{"compound": "Sc4TiO8", "space_group": "Cm", "method": "DFT-r2SCAN", "largest shear component of the piezoelectric tensor d_ij [pC/N]": 6.3, "highest piezoelectric coupling k² for thickness-shear vibration [%]": 1.5}